Calculated properties

Compound  System  Theory  Total spin population on the Mg atoms [electrons]  Total spin population on the O atoms [electrons]  Total spin population on the V atoms [electrons]
MgO  vanadium substitutional on Mg, +1 charge state, total spin 1, point group close to D4h  DFT-HSE06  0.01  0.14  1.85